DFT results

Within r²SCAN, YCu2TlP2 in P-3m1 is found to have a D_calc of 6.79 g/cm3, an energy relative to competing phases of 26 meV/atom, a cohesive energy per atom of 4.13 eV atom⁻¹ and an electronic density of states at the Fermi level N(EF) of 0.17 per eV per atom.

Ca(OH)2 in P-3m1 was studied in r2SCAN+rVV10, where its D_calc equals 2.34 g/cm3, its energy relative to competing phases equals -40 meV/atom and its cohesive energy per atom equals 4.57 eV atom⁻¹. When Ca(OH)2 (P-3m1) is measured, the density is 2.3 g/cm³ (portlandite) and the cohesive energy is 2097.9 kJ/mol (298 K, standard enthalpy of atomisation).